Calculated properties

formula  space group  case  theory  remark  result
MoSSe  #2  Sn_{Mo} center (site 1 of 2), 1/8 substitution  vdW-DF-cx  doubtful: the moment doesn't fit the electron count, so bands are partly filled on this k-mesh  M_tot per cell 1.177 Bohr magnetons; highest spin magnetic moment among all atomic sites 0.244 Bohr magnetons
W3MoS8  P-6m2  Bi substituting for S (site 1 of 4), 1 in 24  r2SCAN meta-GGA  doubtful  M_tot per cell 0.981 Bohr magnetons
Li2TaNbO6  #146  neutral Ta_{Li} center (site 1 of 2), 40-atom simulation cell  DFT (PBEsol)  doubtful  M_tot per cell 0.273 Bohr magnetons; highest spin magnetic moment among all atomic sites 0.043 Bohr magnetons
In3Al2P5  #8  neutral V_{Al} center (site 1 of 2), 30-atom simulation cell  DFT (PBE)  doubtful: the moment doesn't fit the electron count, so bands are partly filled on this k-mesh  M_tot per cell 1.569 Bohr magnetons; highest spin magnetic moment among all atomic sites 0.215 Bohr magnetons
Mg2Cd3Te5  #1  Sb_{Te} center (site 5 of 5), 1/15 substitution  DFT-LDA  doubtful: the moment doesn't fit the electron count, so bands are partly filled on this k-mesh  M_tot per cell 0.537 Bohr magnetons; highest spin magnetic moment among all atomic sites 0.162 Bohr magnetons
TiTaCo3Al3  #115  neutral Al_{Ti} center, 32-atom simulation cell  DFT (PBEsol)  doubtful  M_tot per cell 0.097 Bohr magnetons; highest spin magnetic moment among all atomic sites 0.019 Bohr magnetons; spin polarization ratio near the Fermi energy -1.53 %
Ge2Si5C  I-4  Mg substituting for Si (next to 4 Si), 1 in 20  r2SCAN meta-GGA  doubtful: the moment doesn't fit the electron count, so bands are partly filled on this k-mesh  M_tot per cell 0.664 Bohr magnetons; highest spin magnetic moment among all atomic sites 0.033 Bohr magnetons
MgZnSe2  P3m1  Br substituting for Se (next to 1 Mg and 3 Zn), under -0.8% of biaxial strain in the (0001) plane, 1 in 18  RPBE  doubtful  M_tot per cell 0.126 Bohr magnetons; highest spin magnetic moment among all atomic sites 0.007 Bohr magnetons
GaAlN2  #160  Sn_{Ga} center (site 2 of 4), dopant: Sn, 8.33%  r2SCAN meta-GGA  doubtful  M_tot per cell 0.266 Bohr magnetons; highest spin magnetic moment among all atomic sites 0.034 Bohr magnetons
Li2PbMgP2O8  P-3  N substituting for O (2-fold site), 12.5% N  MS2  -  M_tot per cell 1 Bohr magnetons; highest spin magnetic moment among all atomic sites 0.568 Bohr magnetons
C  -  N substituting for C in a sheet, 1 in 32  HSE03  doubtful  M_tot per cell 0.500 Bohr magnetons; highest spin magnetic moment among all atomic sites 0.045 Bohr magnetons
zinc-blende SiGe  -  neutral V_{Ge} center, 32-atom simulation cell  r2SCAN+rVV10  doubtful: the moment doesn't fit the electron count, so bands are partly filled on this k-mesh  M_tot per cell 0.667 Bohr magnetons; highest spin magnetic moment among all atomic sites 0.049 Bohr magnetons
Mg5ZnO6  #65  neutral V_{Mg} center (site 2 of 3), 24-atom simulation cell  DFT-LDA  -  M_tot per cell 0.000 Bohr magnetons; highest spin magnetic moment among all atomic sites 0.000 Bohr magnetons
zircon-type YVO4  -  neutral v_{Y} center, 36-atom simulation cell  r2SCAN meta-GGA  -  M_tot per cell 3.001 Bohr magnetons; highest spin magnetic moment among all atomic sites 0.406 Bohr magnetons
InGa3Te2S2  P3m1  Sb substituting for Te (site 2 of 2), 1 in 8  PBE+D3(BJ)  doubtful: the moment doesn't fit the electron count, so bands are partly filled on this k-mesh  M_tot per cell 0.556 Bohr magnetons; highest spin magnetic moment among all atomic sites 0.099 Bohr magnetons
Bi3SbSe3Te3  -  As substituting for Se (next to 3 Bi) in a sheet, 1 in 6  revPBE  doubtful: the moment doesn't fit the electron count, so bands are partly filled on this k-mesh  M_tot per cell 0.778 Bohr magnetons; highest spin magnetic moment among all atomic sites 0.086 Bohr magnetons
Cu2InAlSe4  #164  neutral V_{In} center, 32-atom simulation cell  DFT (PBE)  doubtful  M_tot per cell 0.003 Bohr magnetons; highest spin magnetic moment among all atomic sites 0.000 Bohr magnetons
TiSiC2  #186  Bi_{Ti} center, dopant: Bi, 25%  r2SCAN0  doubtful: the k-mesh, or the interpolation on it, may be too coarse  M_tot per cell 0.041 Bohr magnetons; highest spin magnetic moment among all atomic sites 0.031 Bohr magnetons
Li2MnF4  #65  neutral Mn_{Li} center, 28-atom simulation cell  DFT (PBE)  -  M_tot per cell 24 Bohr magnetons; highest spin magnetic moment among all atomic sites 4.917 Bohr magnetons
SnPtS4  C2/m  As substituting for S (next to 2 Pt and 1 Sn), 1 in 24  PBE0  -  M_tot per cell 0.999 Bohr magnetons; highest spin magnetic moment among all atomic sites 0.256 Bohr magnetons
ZrTiS4  #164  neutral V_{Zr} center, +1% biaxial strain in the (0001) plane, 24-atom supercell  rev-vdW-DF2  doubtful  M_tot per cell 1.908 Bohr magnetons; highest spin magnetic moment among all atomic sites 0.190 Bohr magnetons
Mg4CoO5  #166  N_{O} center (site 1 of 3), dopant: N, 20%  MS2  -  M_tot per cell 0.000 Bohr magnetons; highest spin magnetic moment among all atomic sites 0.000 Bohr magnetons
Co4GeSi3  #146  neutral V_{Ge} center, 32-atom simulation cell  WC  doubtful: the moment doesn't fit the electron count, so bands are partly filled on this k-mesh  M_tot per cell 2.892 Bohr magnetons; highest spin magnetic moment among all atomic sites 0.292 Bohr magnetons
Hf3TiS8  #10  neutral Ti_{i} center, 24-atom simulation cell  DFT (PBE)  doubtful: the moment doesn't fit the electron count, so bands are partly filled on this k-mesh  M_tot per cell 0.681 Bohr magnetons; highest spin magnetic moment among all atomic sites 0.194 Bohr magnetons